SrAuGa (P6₃/mmc) / DFT (r2SCAN) / formation energy from the elements -0.70 eV per atom
Ba₃As₄P (Pnma) / r2SCAN+rVV10 / Bader partial charge averaged over Ba sites 1.31 e / Bader partial charge averaged over As sites -0.91 e / Bader partial charge averaged over P sites -0.27 e
Sr₅Ca₄ (I4/mmm) / DFT (r2SCAN) / average QTAIM atomic volume of Sr 40.5 Å³ / average QTAIM atomic volume of Ca 62.6 Å³
HoPd₂Ge₂ (I4/mmm) / DFT (r2SCAN) / imaginary part of the dielectric constant due to interband transitions at 0.5 eV 35 / imaginary part of the dielectric constant due to interband transitions at 0.75 eV 34 / imaginary part of the dielectric constant due to interband transitions at 1 eV 25 / imaginary part of the dielectric constant due to interband transitions at 1.25 eV 19 / imaginary part of the dielectric constant due to interband transitions at 1.5 eV 14 / imaginary part of the dielectric constant due to interband transitions at 2 eV 9.7
Tl₂MnF₆ (Fm3̄m) / r2SCAN+U / DOS effective mass m_d* of the conduction band 4.3 m_e / conduction-band effective DOS at room temperature 2.2e+20 cm⁻³ / ΔE to next CB (same spin) 0.07 eV / hole mass 2.0 m_e / effective hole mass for density of states calculations 3.3 m_e / effective valence band density of states (300 K) 1.5e+20 cm⁻³
V₃Ru₃Si₂ (R3m) / DFT (r2SCAN) / V–V nearest-neighbor distance 2.47 Å / nearest-neighbour V–Ru distance 2.53 Å / nearest-neighbour Ru–Si distance 2.54 Å / nearest-neighbour V–Si distance 2.54 Å
Sr₂Ag₁₂In₅ (R3̄m) / DFT (r2SCAN) / D(E_F) 0.31 per eV per atom
Li₃Rh₂IrO₆ (C2/m) / DFT (r2SCAN) / nearest-neighbour Ir–O distance 2.07 Å / nearest-neighbour Rh–O distance 2.07 Å / nearest-neighbour Li–O distance 2.18 Å
C12H16CaK2N12O16 (C2/m) / r2SCAN+rVV10 / average QTAIM atomic volume of K 20.4 Å³ / average QTAIM atomic volume of Ca 12.0 Å³ / average QTAIM atomic volume of C 3.9 Å³ / average QTAIM atomic volume of O 17.5 Å³ / average QTAIM atomic volume of N 12.9 Å³ / average QTAIM atomic volume of H 1.9 Å³
La₆PtAu₅ (Immm) / DFT (r2SCAN) / ρλ along the worst axis 15.9 ×10⁻¹⁶ Ω m²
SrRhPtSn₂ (P4/nmm) / DFT (r2SCAN) / shear modulus 36.5 GPa / E-modulus 97.5 GPa / Poisson's ratio 0.34 / D_calc 9.16 g/cm3 / bulk modulus B 99.4 GPa / universal elastic anisotropy index 0.11
C₈H₄N₂O₂ (P2₁/c) / r2SCAN+rVV10 / b-axis electron effective mass 6.1 m_e / electron eff. mass (6° off the (100) normal) 11 m_e / conduction-band effective mass at 6° from the c axis 33 m_e
MgFe₄Al₈ (I4/mmm) / DFT (r2SCAN) / mean atomic volume 14.3 Å^3/atom
YCu₂Se₃ (C2/m) / DFT (r2SCAN) / Bader partial charge averaged over Y sites 1.89 e / Bader partial charge averaged over Cu sites 0.40 e / Bader partial charge averaged over Se sites -0.90 e
RbIrCdIn2 (P4/mmm) / DFT (r2SCAN) / density of states at the Fermi energy including spin-orbit interaction 0.17 per eV per atom
YBiO₂F₂ (P4̄m2) / DFT (r2SCAN) / valence-band hole effective mass within the ab plane 4.0 m_e / m*_h,∥c 0.76 m_e